| Crystal | System | Method | Remark | Result |
|---|---|---|---|---|
| elementary step H2* → 2H* on Ir(111) with a Si precoverage of 16.5 × 10¹⁴ atoms/cm² | simulation cell of 1.03 nm² in the surface plane | optB88-vdW//rev-vdW-DF2 | not checked against measurements; the surface itself rearranges; the layer has a lower arrangement that the search missed; the layer is metastable | ΔrE for separately adsorbed species -1.06 eV |
| Ga,F-codoped polar orthorhombic Hf0.5Zr0.5O2 (Pca2₁) with Ga on 6.25% of cation sites and F on 3.12% of anion sites | stress-free cell, one SQS of composition Hf15Zr15Ga2O62F2, uniform +P to -P reversal, polar ↔ spacer layers | LDA | not checked against measurements | E_reversed − E_initial (dopants fixed in place) 36.3 meV per formula unit; Psp (half the switching charge along c) 50.5 μC cm⁻² |